First-principles data

N_O near the a-Al2O3/a-InGa3Zn2O8 interface, layer: amorphous InGa3Zn2O8, distance from interface 1: 1.1 Å, bonded atoms: 2 Ga + 1 In by HSE06 hybrid DFT (remark: one site in one model; shallow levels aren't counted; includes a wider rearrangement of the stack; a more oxidized form may be more stable; its depth differs with its charge) => stable charge state at the a-InGa3Zn2O8 VBM 5 e, most stable charge state when E_F lies at the CBM of a-InGa3Zn2O8 -1 e
interstitial O near the interface of amorphous HfO2 on amorphous InGa3Zn2O8, 1.1 Å into the amorphous InGa3Zn2O8 from interface 1, bonded to 1 Hf + 1 O at charge +2, bonded to 1 Ga + 1 Hf + 1 In at charge -2 by TASK (remark: one site in one model; shallow levels aren't counted; includes a wider rearrangement of the stack) => stable charge state at the a-InGa3Zn2O8 VBM 2 e, most stable charge state when E_F lies at the CBM of a-InGa3Zn2O8 -2 e